Calculated properties

With G0W0@ωB97X-D3(BJ)//ωB97X-D3(BJ), we obtain for gaseous Mo(MeCp) (name: (methylcyclopentadienyl)molybdenum) (remark: not checked against measurements) a vertical ionization energy from occupied level 1 (counted from the HOMO, degenerate levels as one) of 6.1 eV, a vertical ionization energy from occupied level 2 (counted from the HOMO, degenerate levels as one) of 6.1 eV, a vertical ionization energy from occupied level 3 (counted from the HOMO, degenerate levels as one) of 7.8 eV, a vertical ionization energy from occupied level 4 (counted from the HOMO, degenerate levels as one) of 8.0 eV, a vertical ionization energy from occupied level 5 (counted from the HOMO, degenerate levels as one) of 8.4 eV and a vertical ionization energy from occupied level 6 (counted from the HOMO, degenerate levels as one) of 8.6 eV. Calculations on gaseous SeO3 (name: selenium trioxide) with G0W0@ωB97X-D3(BJ)//ωB97X-D3(BJ) yield a vertical ionization energy from occupied level 1 (counted from the HOMO, degenerate levels as one) of 12.9 eV, a vertical ionization energy from occupied level 2 (counted from the HOMO, degenerate levels as one) of 13.5 eV, a vertical ionization energy from occupied level 3 (counted from the HOMO, degenerate levels as one) of 14.0 eV, a vertical ionization energy from occupied level 4 (counted from the HOMO, degenerate levels as one) of 17.0 eV and a vertical ionization energy from occupied level 5 (counted from the HOMO, degenerate levels as one) of 17.0 eV. Calculations on gaseous SiCl3(NMe2) (name: trichloro(dimethylamino)silane) with G0W0@ωB97X-D3(BJ)//ωB97X-D3(BJ) yield a vertical ionization energy from occupied level 1 (counted from the HOMO, degenerate levels as one) of 9.5 eV, a vertical ionization energy from occupied level 2 (counted from the HOMO, degenerate levels as one) of 11.7 eV, a vertical ionization energy from occupied level 3 (counted from the HOMO, degenerate levels as one) of 12.0 eV, a vertical ionization energy from occupied level 4 (counted from the HOMO, degenerate levels as one) of 12.5 eV, a vertical ionization energy from occupied level 5 (counted from the HOMO, degenerate levels as one) of 12.7 eV and a vertical ionization energy from occupied level 6 (counted from the HOMO, degenerate levels as one) of 13.7 eV. With G0W0@ωB97X-D3(BJ)//ωB97X-D3(BJ), we obtain for gaseous c-Si6H12 (name: cyclohexasilane) a vertical ionization energy from occupied level 1 (counted from the HOMO, degenerate levels as one) of 9.7 eV, a vertical ionization energy from occupied level 2 (counted from the HOMO, degenerate levels as one) of 9.9 eV, a vertical ionization energy from occupied level 3 (counted from the HOMO, degenerate levels as one) of 11.0 eV, a vertical ionization energy from occupied level 4 (counted from the HOMO, degenerate levels as one) of 11.5 eV, a vertical ionization energy from occupied level 5 (counted from the HOMO, degenerate levels as one) of 12.3 eV and a vertical ionization energy from occupied level 6 (counted from the HOMO, degenerate levels as one) of 12.7 eV. With G0W0@ωB97X-D3(BJ)//ωB97X-D3(BJ), we obtain for gaseous GaH(OtBu) (name: (tert-butoxo)hydridogallium) (remark: not checked against measurements) a vertical ionization energy from occupied level 1 (counted from the HOMO, degenerate levels as one) of 7.9 eV, a vertical ionization energy from occupied level 2 (counted from the HOMO, degenerate levels as one) of 10.1 eV, a vertical ionization energy from occupied level 3 (counted from the HOMO, degenerate levels as one) of 10.3 eV, a vertical ionization energy from occupied level 4 (counted from the HOMO, degenerate levels as one) of 10.8 eV, a vertical ionization energy from occupied level 5 (counted from the HOMO, degenerate levels as one) of 12.0 eV and a vertical ionization energy from occupied level 6 (counted from the HOMO, degenerate levels as one) of 12.5 eV. Calculations on gaseous TiCl2I (name: dichloroiodotitanium) with G0W0@ωB97X-D3(BJ)//ωB97X-D3(BJ) (remark: not checked against measurements) yield a vertical ionization energy from occupied level 1 (counted from the HOMO, degenerate levels as one) of 9.6 eV, a vertical ionization energy from occupied level 2 (counted from the HOMO, degenerate levels as one) of 10.4 eV, a vertical ionization energy from occupied level 3 (counted from the HOMO, degenerate levels as one) of 11.4 eV, a vertical ionization energy from occupied level 4 (counted from the HOMO, degenerate levels as one) of 11.5 eV, a vertical ionization energy from occupied level 5 (counted from the HOMO, degenerate levels as one) of 12.4 eV and a vertical ionization energy from occupied level 6 (counted from the HOMO, degenerate levels as one) of 12.6 eV.